Simulation summary

Crystal; Space group; Theory; Remark; Result
CeSeF; P4/nmm; SevenNet-l3i5 (machine-learned potential); -; cell volume per atom 20 Å³/atom
TaTiPt2; P4/mmm; LDA; -; formation energy per atom -0.7 eV per atom
Fe9Mo3Co2; Amm2; r²SCAN; doubtful; theoretical band gap 0.0 eV
Ba2Ca2Hg4BiSb3; Cm; PET-MAD-S 1.6 (machine-learned potential); without LO-TO splitting; ω_max(Γ) 160 1/cm